Simulation summary

Ca substituting for Al at the (10-14) twin boundary in corundum Al2O3, substituting for Al 0.2 Å from the boundary plane, charge -1, one solute atom per 0.67 nm²; DFT-r2SCAN (remark: not checked against measurements; no finite-size charge correction; the two grains differ in potential); segregation energy relative to a substitutional site in bulk Al$_2$O$_3$ (negative = favorable segregation): -1.61 eV